crystal & symmetry & theory & result \\
\hline
cubic Pd1 Te1 & F$\bar{4}$3m, #216 & PET-OMAD-S (machine-learned potential) & bulk modulus 83 GPa \\
cubic Au2 Ga1 Mg1 & Fm$\bar{3}$m, #225 & DFT (r2SCAN) & near-Fermi-level density of states (DOS, window half-width ≈ 0.2 eV) 0.267 states/eV per atom \\